Computed values

Stillinger-Weber (force field) predicts that Cd3 S3 Se1 Zn1 (space group R3m) (+2.4% (10$\bar{1}$0) biaxial strain, out-of-plane dimension fixed) has a lowest optical phonon at the zone centre (negative if imaginary) of 116.3 cm⁻¹.

DFT (PBE) gives Ba2TlReO6 (space group Fm-3m) a lowest optical phonon at the zone centre (negative if imaginary) of -217.6 cm⁻¹.

DFT (PBE) gives Se2 Sn3 Te1 (space group P$\bar{3}$m1) (ε$_{biax}$ = -1.5% in the (0001) plane) a lowest optical phonon at the zone centre (negative if imaginary) of -46.20 cm⁻¹.

MACE-MPA-0 (machine-learned potential) gives Li4 Mo1 O4 (space group I4/m) a lowest optical phonon at the zone centre (negative if imaginary) of 154.5 cm⁻¹.

DFT (r2SCAN) predicts that ordered Na$_{0.5}$Li$_{2.5}$Bi (space group P3m1) has a lowest optical phonon at the zone centre (negative if imaginary) of 39.48 cm⁻¹.

PET-OMat-S+D3(BJ) (machine-learned potential) predicts that K1 La1 O2 (space group R$\bar{3}$m) (ε$_{biax}$ = +2.4% in the (10$\bar{1}$0) plane) has a lowest optical phonon at the zone centre (negative if imaginary) of 77.36 cm⁻¹.

PET-OMAD-S (machine-learned potential) predicts that tetragonal BaTiO$_3$ (ε$_{biax}$ = +0.8% in the (100) plane) has a lowest optical phonon at the zone centre (negative if imaginary) of -160.8 cm⁻¹.

DFT (PBE) predicts that KYS2 (space group R-3m) (at 1 GPa) has a lowest optical phonon at the zone centre (negative if imaginary) of 106.2 cm⁻¹.

DFT (PBE) gives Pt1 S8 Zr3 (space group R$\bar{3}$m) a lowest optical phonon at the zone centre (negative if imaginary) of -106.5 cm⁻¹.

SevenNet-0+D3(BJ) (machine-learned potential) predicts that ordered Hf$_{0.75}$Zr$_{0.25}$Se$_2$ (space group P$\bar{4}$2m) has a lowest optical phonon at the zone centre (negative if imaginary) of 20.04 cm⁻¹.

PET-MAD-S 1.6 (machine-learned potential) predicts that O4 Ti1 W1 (space group I$\bar{4}$m2) (ε$_{biax}$ = -2% in the (001) plane) has a lowest optical phonon at the zone centre (negative if imaginary) of -135.5 cm⁻¹.

DFT (PBEsol) predicts that cubic HfO$_2$ has a lowest optical phonon at the zone centre (negative if imaginary) of 248.2 cm⁻¹ and a mean electronic relative permittivity of 5.314. When HfO2 (phase not stated) is measured, the electronic permittivity is 4 (refractive index squared).

DFT (PBE) gives Ru3 Ta1 (space group Pm$\bar{3}$m) (using the TaCo$_3$ cell parameters) a lowest optical phonon at the zone centre (negative if imaginary) of 197.6 cm⁻¹.

GFN1-xTB (tight binding) predicts that an isolated sheet of C (uniaxial ε = -1.5% along the shortest lattice translation) has a lowest optical phonon at the zone centre (negative if imaginary) of 760.4 cm⁻¹.

DFT-LDA gives Na3In (space group Fm-3m) (on the lattice of Na3Hg) a lowest optical phonon at the zone centre (negative if imaginary) of 122.1 cm⁻¹.

PET-OMat-S (machine-learned potential) predicts that Pt2GaAl2 (space group P3m1) has a lowest optical phonon at the zone centre (negative if imaginary) of 95.12 cm⁻¹.